Simulation summary

[r²SCAN] La3Zn4Ga4 [Immm]: Im ε_inter at ħω = 3 eV = 13, Im ε_inter at ħω = 5 eV = 8.6
[r²SCAN] V5MoAl2 [I4/mmm]: Im ε_inter at ħω = 3 eV = 22, Im ε_inter at ħω = 5 eV = 9.5
[r²SCAN] Ga2 Rh3 Sr1 [P6/mmm, No. 191]: Im ε_inter at ħω = 0.5 eV = 22, Im ε_inter at ħω = 0.75 eV = 37, Im ε_inter at ħω = 1 eV = 55, Im ε_inter at ħω = 1.25 eV = 31, Im ε_inter at ħω = 1.5 eV = 15, Im ε_inter at ħω = 2 eV = 13
[r²SCAN] Au2 Ca7 Pd2 [Imm2, No. 44]: Im ε_inter at ħω = 3 eV = 4.6, Im ε_inter at ħω = 5 eV = 3.9
[r²SCAN] Al1 Au3 Pd1 [C2/m, No. 12]: Im ε_inter at ħω = 3 eV = 8.6, Im ε_inter at ħω = 5 eV = 5.2
[r²SCAN] Pd9 Sc1 Zr2 [P4/mmm, No. 123]: Im ε_inter at ħω = 0.5 eV = 1.8, Im ε_inter at ħω = 0.75 eV = 4.3, Im ε_inter at ħω = 1 eV = 1.3, Im ε_inter at ħω = 1.25 eV = 4.5, Im ε_inter at ħω = 1.5 eV = 15, Im ε_inter at ħω = 2 eV = 41
[r2SCAN+rVV10] CuZnTe2 [R3m]: Im ε_inter at ħω = 0.5 eV = 26, Im ε_inter at ħω = 0.75 eV = 19, Im ε_inter at ħω = 1 eV = 11, Im ε_inter at ħω = 1.25 eV = 3.8, Im ε_inter at ħω = 1.5 eV = 1.5, Im ε_inter at ħω = 2 eV = 0.57
[r²SCAN] Ga7 Sr1 [C2/m, No. 12]: Im ε_inter at ħω = 0.5 eV = 62, Im ε_inter at ħω = 0.75 eV = 66, Im ε_inter at ħω = 1 eV = 67, Im ε_inter at ħω = 1.25 eV = 66, Im ε_inter at ħω = 1.5 eV = 53, Im ε_inter at ħω = 2 eV = 36
[r²SCAN] Hf5 In2 Ti1 [I4/mmm, No. 139]: Im ε_inter at ħω = 3 eV = 16, Im ε_inter at ħω = 5 eV = 11
[r²SCAN] Ca1 In2 Sc1 [P4/mmm, No. 123]: Im ε_inter at ħω = 3 eV = 11, Im ε_inter at ħω = 5 eV = 5.3
[r²SCAN] Pt4 Rh2 Ta1 [C2/m, No. 12]: Im ε_inter at ħω = 3 eV = 21, Im ε_inter at ħω = 5 eV = 7.7
[r²SCAN] ZrTiRh6 [P63/mmc]: Im ε_inter at ħω = 0.5 eV = 107, Im ε_inter at ħω = 0.75 eV = 73, Im ε_inter at ħω = 1 eV = 59, Im ε_inter at ħω = 1.25 eV = 36, Im ε_inter at ħω = 1.5 eV = 32, Im ε_inter at ħω = 2 eV = 32
[r²SCAN] Pd3 Se8 [R-3, No. 148]: Im ε_inter at ħω = 3 eV = 10, Im ε_inter at ħω = 5 eV = 5.1
[r²SCAN] Au2 Co1 Zr6 [P-62m, No. 189]: Im ε_inter at ħω = 0.5 eV = 96, Im ε_inter at ħω = 0.75 eV = 69, Im ε_inter at ħω = 1 eV = 39, Im ε_inter at ħω = 1.25 eV = 29, Im ε_inter at ħω = 1.5 eV = 28, Im ε_inter at ħω = 2 eV = 19
[r²SCAN] YMg3Cu8 [R3m]: Im ε_inter at ħω = 3 eV = 9.4, Im ε_inter at ħω = 5 eV = 5.0
[r²SCAN] Ag1 Nd1 Pb1 [P6_3mc, No. 186]: Im ε_inter at ħω = 3 eV = 17, Im ε_inter at ħω = 5 eV = 7.0